DFT results

crystal  case  method  atomic volume [A^3/atom]
pyrite-type MgO₂  -1.5% uniaxial strain along [001]  AM05  9